First-principles data

compound & space group & theory & result \\
\hline
CuBi & Pmma & optB86b-vdW & area-normalized exfoliation energy 30.8 meV/Å^2 \\
Fe$_{3}$PtC & Pm$\bar{3}$m & r²SCAN & site magnetic moment (max.) 2.66 μ_B; net magnetization 1.77 T; spin polarization ratio at the Fermi energy (absolute value) 59 %; energy gain of the FM state over the most stable alternative spin configuration 22 meV per magnetic atom \\